wurtzite ZnO containing 25 at.% beryllium relative to total cations, (0001) film, -1% epitaxial strain, one Zn36Be12O48 SQS supercell | DFT-PBEsol (remark: not checked against measurements) | lattice parameter a: 3.061 Å | c-axis lattice parameter: 5.036 Å
adsorbate-free m-WO3(001), ligand transfer O* + Hhfac → O-H* + hfac*, which hands hfac to a top W atom (originally bonded to 5 O), surface area of 1.08 nm² per cell | HSE06-D3(BJ)//r2SCAN+rVV10 (remark: not checked against measurements) | adsorption energy before reaction (negative if bound): -0.80 eV
polar o-phase (Pca21) HfO2 (011) film with 8 layers of metal ions and vacuum on both sides, P along c, 1 F⁻ added to the P+ surface and 1 H⁺ to the P− surface per 37 Å² | r2SCAN+rVV10 (remark: not checked against measurements) | effective coordination number CN_eff for cation plane 1, starting from the surface with positive polarization charge: 5.5 | effective coordination number CN_eff for cation plane 2, starting from the surface with positive polarization charge: 6.5 | effective coordination number CN_eff for cation plane 3, starting from the surface with positive polarization charge: 6.8 | effective coordination number CN_eff for cation plane 4, starting from the surface with positive polarization charge: 6.7 | effective coordination number CN_eff for cation plane 5, starting from the surface with positive polarization charge: 6.8 | effective coordination number CN_eff for cation plane 6, starting from the surface with positive polarization charge: 6.7
amorphous InGaZnO4 of low density (5.53 g/cm³), O atom (bonded to 2 In, 1 Ga and 1 Zn; 3.53 Å from the defect) at interstitial H (charge -1; as H on metal; nearest metals Zn at 1.6 Å, Zn at 1.7 Å, In at 3.2 Å, In at 3.4 Å and Zn at 3.4 Å) | LAK on r2SCAN geometries (remark: such values missed their lab check; a learned potential made the glass; usually not the lowest form at this charge) | ¹⁷O C_Q: 4.90 MHz